First-principles data

1. Ga2AlInAsSb3 (Cm): GGA-PBE (remark: doubtful: it includes the strain energy of another functional's geometry) formation energy referenced to the Cm phases of Ga2Al2AsSb3 and Ga2In2AsSb3 15.03 meV atom⁻¹